| Crystal | Case | Functional | Remark | Isotropic static electronic polarizability [Å³] |
|---|---|---|---|---|
| gaseous GaMe(Me-amd) | name: (N,N'-dimethylacetamidinato)(methyl)gallium | ωB97M-V without VV10//ωB97X-D3(BJ) | not checked against measurements | 17.6 |